Simulation summary

formula, system, functional, remark, result
low quartz (SiO2), "C–K complex (C_O–K_i), charge 0, spin 1/2, about C1 symmetry, nucleus: C with 3 Si at 1.82 to 1.84 Å, part of the defect and with the most spin", PBEsol on HSE06 geometries, -, carbon-13 contact hyperfine coupling 50.6 MHz; b(¹³C) (where A∥ = a + 2b) 64.6 MHz; Voronoi atomic spin population ρ 0.770 electrons
"OH-terminated m-HfO2(-111) (terminal OH: 2.3 nm⁻², bridging OH: 2.3 nm⁻²)", "N atom (in C4H13N2OZr; bonded to 2 C and Zr, and to Hf of the surface; one of 2 alike) of the adsorbed product of the step O-Zr(NMe2)3* + H2O → O-Zr(NMe2)2(OH)* + HNMe2 (earlier: Zr(NMe2)4 binds at O-H and loses NMe2 as HNMe2), coverage 0.76 per nm²", PBEsol ΔSCF on r2SCAN+rVV10 geometries, "its lab check passed, but had no case like this; the product may have lower forms", "N 1s core-level binding energy (CLBE, from the surface's pre-adsorption vacuum level, aligned to one measured peak) 403.25 eV"